{"formula": "O vacancy with added 2 H near the interface of SiO2 on the polar faces of 4H-SiC", "case": "0.9 Å into the amorphous SiO2 from interface 1, the Si face, (0001), of 4H-SiC against SiO2", "xc": "HSE06 hybrid DFT", "remark": "one site in one model; a metastable level; the passivant doesn't stay bonded at the defect; this method missed its lab check", "thermodynamic transition level ε(+4/+3) relative to the 4H-SiC valence band maximum [eV]": 0.43, "thermodynamic transition level ε(+2/+1) relative to the 4H-SiC valence band maximum [eV]": 2.38}